D011 nickel trialuminide, As incorporated on the Al sublattice (3-fold site), 1-in-24 replacement; r2SCAN+rVV10 (remark: doubtful: it includes the strain energy of another functional's geometry); substitution energy 0.8 eV
Mo4Ni3 (space group Cmmm), Cr incorporated on the Mo sublattice (15-fold site), 1-in-16 replacement; PET-OMat-S (machine-learned potential); substitution energy 0.5 eV